Simulation summary

crystal; functional; E_seg per defect [eV]; γ_GB [J/m²]; excess volume [Å]
Σ3 twist (110) grain boundary in Mo with S for its tight atom, in a 2-fold cell; PET-MAD (a learned potential); -0.795; 0.35; 0.354